formula & symmetry & system & method & remark & result \\
\hline
ordered CdS₀.₅Se₀.₅ & Cm, no. 8 & Cm order with 50% unlike pairs & DFT (LDA) & - & ΔE_f -0.61 eV/atom \\
PbVCSn & P3m1 & - & DFT-PBEsol & - & average volume per atom 20.6 Å^3/atom \\
β-InSe & P63/mmc & +1.6% biaxial strain in the (0001) plane & r²SCAN+D4 & - & average volume per atom 30.6 Å^3/atom \\
Sr2CoF6 & Cmce & - & PBE+U & - & ΔE_f -3.58 eV/atom \\
TiLuSO₆ & P312, no. 149 & - & MACE-MPA-0 (machine-learned potential) & - & frequency of the lowest Γ-point optical mode (negative values denote imaginary frequencies) 126.8 cm-1 \\
GaInO₃ II & - & - & DFT (LDA) & - & electron effective mass 0.19 m₀ \\
AgAuO₈Br₂ & R3m, no. 160 & - & DFT (LDA) & without LO-TO splitting & ω_max(Γ) 814 cm-1 \\
ordered Cd₀.₅Zn₀.₅O & R3̄m, no. 166 & - & WC & doubtful & electronic DOS in a window of about ±0.2 eV centered on the Fermi energy 0.018 states/eV per atom \\
AlPtGd & Pnma, no. 62 & - & PBE+U & - & lattice parameter a 7.039 Å; cell length b 4.444 Å; c lattice constant 7.796 Å \\
ordered Sn₀.₅Si₀.₅O₂ & Cmmm, no. 65 & +0.8% uniaxial strain along [100] & PBE0@PBE & - & computed smallest direct gap 4.683 eV \\
TiPt₆Si₂ & P6̄, no. 174 & -3% biaxial strain in the (0001) plane, other dimensions held & DFT (r2SCAN) & - & electronic DOS in a window of about ±0.2 eV centered on the Fermi energy 0.197 states/eV per atom; energy relative to the unstrained structure 47.63 meV/atom; mean in-plane stress σ_∥ (positive = tensile) -18.30 GPa \\
HfZnO₃ & Cm, no. 8 & - & HSE03 & - & computed smallest direct gap 4.362 eV \\
Ge₂Sb₂O₅ & P3̄m1, no. 164 & - & rVV10 & - & ΔE_f -0.93 eV/atom \\
SnZrS₄ & - & freestanding sheet & DFT-PBEsol & - & E_vac − E_VBM 6.51 eV \\
ordered ZnS₀.₆Se₀.₂Te₀.₂ & Imm2, no. 44 & -1.5% biaxial strain in the (001) plane & LAK & - & energy relative to the unstrained structure 2.773 meV/atom; mean in-plane stress σ_∥ (positive = tensile) -1.387 GPa \\
Mg₆BSi₂ & P6̄2m, no. 189 & - & DFT-PBE & - & bulk modulus B 62 GPa \\